Q: What does r2SCAN+rVV10, with faces that a learned potential relaxed and DFT didn't give for Bi4Sr3O9 (P3)?
A: The formation energy of a 5 nm nanoparticle from MLIP-relaxed slabs (no DFT relaxation) is -1.865 eV/atom.

Task: estimate the r2SCAN+rVV10, with faces that a learned potential relaxed and DFT didn't result for Cs18Br19 (P2/m) (face: (3 1 0)).
Answer: formation energy of a 5 nm nanoparticle from MLIP-relaxed slabs (no DFT relaxation) -1.934 eV/atom

Q: What does r2SCAN, with faces that a learned potential relaxed and DFT didn't give for MgZr (P4/nmm) (face: (0 0 1))?
A: The formation energy of a 5 nm nanoparticle from MLIP-relaxed slabs (no DFT relaxation) is 0.227 eV/atom.

Task: estimate the r2SCAN, with faces that a learned potential relaxed and DFT didn't result for CdCu3Tl4F12 (Im-3).
Answer: formation energy of a 5 nm nanoparticle from MLIP-relaxed slabs (no DFT relaxation) -1.939 eV/atom

Task: estimate the r2SCAN, with faces that a learned potential relaxed and DFT didn't result for Rb5NaAl3O3(BO3)3 (P1).
Answer: formation energy of a 5 nm nanoparticle from MLIP-relaxed slabs (no DFT relaxation) -2.483 eV/atom

Task: estimate the r2SCAN, with faces that a learned potential relaxed and DFT didn't result for ReMnO5 (P-1).
Answer: formation energy of a 5 nm nanoparticle from MLIP-relaxed slabs (no DFT relaxation) -1.760 eV/atom

Task: estimate the r2SCAN+U, with faces that a learned potential relaxed and DFT didn't result for VK3O4 (P2_13).
Answer: formation energy of a 5 nm nanoparticle from MLIP-relaxed slabs (no DFT relaxation) -2.241 eV/atom

Task: estimate the r2SCAN, with faces that a learned potential relaxed and DFT didn't result for Sr7Ru12O40 (P-1).
Answer: formation energy of a 5 nm nanoparticle from MLIP-relaxed slabs (no DFT relaxation) -1.537 eV/atom

Task: estimate the PBEsol, with faces that a learned potential relaxed and DFT didn't result for In2HgGeP4 (P-42m).
Answer: formation energy of a 5 nm nanoparticle from MLIP-relaxed slabs (no DFT relaxation) 0.088 eV/atom

Task: estimate the r2SCAN+rVV10, with faces that a learned potential relaxed and DFT didn't result for AlInCu2Se3S (P1).
Answer: formation energy of a 5 nm nanoparticle from MLIP-relaxed slabs (no DFT relaxation) -0.566 eV/atom

Q: What does r2SCAN+rVV10, with faces that a learned potential relaxed and DFT didn't give for Ba2As (P-3m1) (face: (0 0 1))?
A: The formation energy of a 5 nm nanoparticle from MLIP-relaxed slabs (no DFT relaxation) is -0.914 eV/atom.

Task: estimate the r2SCAN+rVV10, with faces that a learned potential relaxed and DFT didn't result for MgYLa2O5Cl (Pcca).
Answer: formation energy of a 5 nm nanoparticle from MLIP-relaxed slabs (no DFT relaxation) -3.432 eV/atom